Ge(100)-(2×1), with one OH and one H on each dimer, and every OH on the same side of the row, etch step (*Ge)2(*GeH)Ge(OH) + HBr(g) → (*Ge)2(*GeH)GeBr + H2O(g) (HBr replacing OH), at the Ge that starts bonded to O at 1.80, Ge at 2.44, Ge at 2.45 and Ge at 2.52 Å, whose 1.80 Å bond breaks, 1.28 nm² cell; r²SCAN+rVV10 (remark: a proton is already shared or passed in the adsorbed state; the saddle covers only a later part of the step); ZPE correction to Ea (adsorbed state → TS) 0.01 eV
fluorine-terminated (0001) surface of α-quartz SiO2 (9.7 F atoms per nm²), etch step (*O)SiF3 + *Si-F → *O-*Si + SiF4(g) (SiF4 leaving, with a neighbour's F; once the site has reacted with 1 HF), 1.44 nm² cell; r²SCAN+rVV10; ΔZPE for the barrier (transition state minus initial state) -0.01 eV; ΔE_ZPE to the separated products -0.04 eV